{"compound": "fourth transition state in the aqueous cleavage of the Sn-O bond of Sn(OH)3-OSi(OH)3 (a cluster model of a silicate of Sn) by HF2⁻", "system": "3 further explicit waters, etchant at 1 mol/L, a path on which the metal first binds the new group; at this point: Sn-O breaks", "method": "ωB97M-V/SMD//B3LYP-D4", "Wiberg bond index of the Sn–O bond to the leaving group": 0.04, "IAO-derived charge of the tin center [e]": 2.04, "leaving O atom charge (IAO) [e]": -0.91}
{"compound": "clean Ru(0001) surface versus an a-HfO₂ surface with 6.7 OH groups per nm²", "system": "initial uptake of bis(ethylcyclopentadienyl)ruthenium after the inhibitor butanal (100 Pa; a layer with a one-molecule gap in each cell wherever it stays), P_prec = 10 Pa", "method": "transition-state theory on r²SCAN+rVV10 (no better than guessing on published processes)", "remark": "this method missed its lab check on sticking probabilities; first steps on ideal surfaces, not a film's selectivity; one patch of a glass that a learned potential made; this approach missed its lab check on selectivity; uptake on HfO2 is rough; uptake on Ru(0001) may be too high", "base-10 logarithm of the uptake rate on Ru(0001) relative to HfO₂ at 250 °C": 13.0, "base-10 logarithm of the uptake rate on Ru(0001) relative to HfO₂ at 350 °C": 11.7}
{"compound": "a free-standing (-111) film of 5 cation layers cut from monoclinic (P21/c) HfO2", "system": "with 2 × (O replaced by 2 F) on each face per 44 Å² cell", "method": "r²SCAN+rVV10", "remark": "not checked against measurements", "cation Bader charge averaged over cation layer 1 on both sides (layer 1 = outermost) [e]": 2.70, "cation Bader charge averaged over cation layer 2 on both sides (layer 1 = outermost) [e]": 2.65, "cation Bader charge averaged over cation layer 3 on both sides (layer 1 = outermost) [e]": 2.66}
{"compound": "gaseous TeO2Cl", "system": "name: chlorodioxotellurium", "method": "ωB97X-D3(BJ)", "Hirshfeld charge of the tellurium atom [e]": 0.70, "minimum Hirshfeld charge on a single O atom [e]": -0.40, "most positive oxygen Hirshfeld atomic charge [e]": -0.17, "Hirshfeld charge of the chlorine atom [e]": -0.13, "Te Hirshfeld spin population": 0.06, "minimum stockholder (Hirshfeld) spin population at an individual O atom": 0.06}
{"compound": "the gas-phase reaction SiH3OCH3 → SiHOCH3 + H2", "method": "optB88-vdW//PBE0-D3(BJ)", "remark": "the same calculation in ωB97M-V missed its lab check on main-group barriers", "transition-state enthalpy relative to reactants at 298 K, one step [kJ/mol]": 239.0}
{"compound": "CsCl-type LuIr", "system": "r²SCAN geometry", "method": "LAK + Boltzmann transport with a constant mean free path", "remark": "the same calculation in r2SCAN missed its lab check; the mean Hall coefficient's sign depends on the scattering that is assumed", "n_H(295 K) from the magnitude of the mean Hall coefficient [×10²² cm⁻³]": 10.2, "ratio of Hall mobility to mean free path (in nm) at 295 K [cm2/V·s]": 0.274}
{"compound": "gaseous OsS", "system": "name: osmium monosulfide", "method": "PBE0-D3(BJ)//ωB97X-D3(BJ)", "remark": "not checked against measurements", "IP_vert [eV]": 8.19}
{"compound": "gas-phase electron-impact dissociative ionization TaCl₃Br + e⁻ → Cl⁺ + TaCl₂Br + 2e⁻", "method": "ωB97M-V//ωB97X-D3(BJ)", "remark": "not checked against measurements; a ground state's spin is unsure", "reaction threshold energy from thermochemistry at 0 K [eV]": 17.43}
{"compound": "amorphous ternary oxide containing indium and gallium in a mole ratio of 1 to 1", "system": "nearest metal to an H on metal at interstitial H (charge -1)", "method": "HSE06 ΔSCF on r²SCAN geometries", "remark": "not checked against measurements; a learned potential made the glass; without the cell's charged background, about 0.2 eV higher per unit of positive charge; some sites include a lasting rearrangement of the glass; most sites probably have a lower form", "lowest In 3d binding energy shift among 6 In sites with respect to the In average in the defect-free film [eV]": -0.84, "In 3d BE shift vs. the defect-free film's In mean (highest of 6 sites occupied by In) [eV]": 0.19}
{"compound": "SiH₂I_ads → SiH₂_ads + I_ads on silicon-terminated NiSi₂(111)", "method": "optB88-vdW//rev-vdW-DF2", "remark": "not checked against measurements", "reaction energy at infinite separation of the adsorbed species [eV]": -0.07}
{"compound": "TiO₂ in its rutile form", "system": "(100) film at +2% biaxial strain, space group Pnn2, the ideal rutile cell's axes", "method": "PBEsol on r²SCAN+rVV10 geometries", "remark": "this method missed its lab check", "high-frequency dielectric constant along a": 7.30, "ε_∞ (E ∥ b)": 7.63, "high-frequency relative permittivity parallel to the c axis": 8.66}
{"compound": "bare Ru(0001) slab", "system": "C atom (bonded to 3 H and Al, and to Ru of the surface; C-Al 2.01 Å, C-surface Ru 2.54 Å; one of 2 alike) of intact adsorbed AlMe3, surface coverage 0.99 nm⁻²", "method": "RPBE ΔSCF on r²SCAN+rVV10 geometries", "remark": "its lab check passed, but had no case like this; at best metastable, as a reacted form is lower", "E_B(C 1s) (E_F = 0, calibrated to one experimental line) [eV]": 283.49}
{"compound": "non-crystalline InGaZnO₄", "system": "O atom (bonded to 2 Ga and 1 Zn; 3.32 Å from the defect) at an O vacancy holding one H (charge -1; as H on metal; the missing O was bonded to 1 In and 2 Zn; nearest metals Zn at 1.9 Å, In at 2.2 Å, Zn at 2.4 Å, Ga at 3.0 Å and Zn at 3.5 Å)", "method": "r²SCAN", "remark": "not checked against measurements; a learned potential made the glass; metals trap two of the electrons, and in HSE06 such forms are almost never as stable as charge +1; without the cell's charged background, about 0.2 eV higher per unit of positive charge; with the core hole its sign may differ", "initial-state O 1s core-level shift (CLS) from the mean O binding energy in the defect-free film [eV]": 0.03, "defect-induced initial-state shift in the O 1s binding energy of the same atom [eV]": 0.08}
{"compound": "clean β-Si₃N₄(0001) surface", "system": "etch step *NH + HCl(g) → Cl (on 1 Si) + *NH-H (HCl splitting its H-Cl bond; once the site has reacted with 1 HCl), simulation cell of 1.50 nm²", "method": "HSE06-D3(BJ)//r²SCAN+rVV10", "remark": "the surface is metastable, as it has a lower form", "computed energy gap E_g of the thin slab with its surface states prior to the reaction [eV]": 3.69, "highest occupied level of the slab relative to the vacuum level before reaction [eV]": -6.71, "lowest unoccupied orbital energy of the initial slab on the absolute vacuum scale [eV]": -3.02, "computed bandgap of the thin slab with surface states in the adsorbed-product configuration [eV]": 3.49}
{"compound": "a shorted capacitor of polar (Pca21) Hf0.5Zr0.5O2 (001) between Mo(111) electrodes", "system": "8 cation planes thick, ordered alloy, bcc Mo strained to fit the film, abrupt single-domain model, polarization counted from cubic fluorite", "method": "r²SCAN+rVV10", "remark": "not checked against measurements; the electrode is strained by up to 6.3%; an electrode reconstructed", "polarization along the film normal for the mid-film structure at zero electric field, with respect to cubic fluorite [μC/cm2]": 64.4, "displacement field D in the middle of the film [μC/cm2]": 66.5, "out-of-plane strain at the film center relative to bulk with the same in-plane lattice parameters [%]": -0.4}
{"compound": "pristine TiN(100)", "system": "surface N atom (bonded to 5 Ti, and to Si of the adsorbate; level with the adsorbate-free surface's top heavy atom) beside intact adsorbed trisilylamine, surface coverage 0.86 nm⁻²", "method": "r²SCAN ΔSCF on r²SCAN+rVV10 geometries", "remark": "its lab check passed, but had no case like this; at best metastable, as a reacted form is lower", "E_B(N 1s) (E_F = 0, calibrated to one experimental line) [eV]": 397.49, "N 1s binding energy shift relative to the substrate peak [eV]": 0.28, "N 1s CLS in the initial-state approximation, relative to the substrate peak [eV]": -0.01, "final-state component of the N 1s CLS (referenced to the substrate line) [eV]": 0.29}